With r²SCAN+rVV10, we obtain for a C atom (in a molecule with no bond to the surface; bonded to 2 H, C and P) of intact adsorbed BuPO3H2 on low-cristobalite SiO2 (101) facet carrying trimethylsilyloxy groups at 2.4/nm² and OH at 2.4/nm² (coverage 0.61 × 10¹⁴ cm⁻²) (remark: one of several forms of this termination) an internuclear distance of the carbon-hydrogen bond of 1.09 Å, a r(C-C) of 1.53 Å, an internuclear distance of the carbon-phosphorus bond of 1.79 Å and a vertical offset Δz from the highest non-H atom of the pre-adsorption surface of 0.8 Å.